DFT results

HSE06-D3(BJ)//r2SCAN+rVV10 predicts that GeCl4 adsorbed on Cl-terminated Si(100)-(2×1), one Cl per surface dimer atom (slab cell with a surface area of 1.18 nm²) (remark: not checked against measurements) has a ΔE_ads for the molecularly adsorbed state (negative = stable) of -0.37 eV.